DFT results

Calculations on a surface Ir atom (bonded to 9 Ir, and to Cl of the adsorbate; 1.2 Å below the adsorbate-free surface's top heavy atom) beside intact adsorbed GaCl3 on p(2×2)-O/Ir(111) (0.25 ML, fcc hollow) (surface coverage 0.98 nm⁻²) with r2SCAN ΔSCF on r2SCAN+rVV10 geometries (remark: its lab check passed, but had no case like this; at best metastable, as a reacted form is lower) yield a BE(Ir 4f7/2) relative to the Fermi edge with single-line experimental calibration of 60.44 eV, an EB(Ir 4f7/2) − EB(substrate Ir 4f7/2) of -0.37 eV, a ΔBE_initial(Ir 4f7/2) vs. substrate peak of -0.42 eV and an Ir 4f7/2 XPS shift due to final-state effects, measured from the substrate's own peak of 0.05 eV.